Computed values

HSE06 run on GePd2SiV2 [Pmc21], same cell size and shape as Ta2Pd2GeSi finished: net moment = 0.78 μB/atom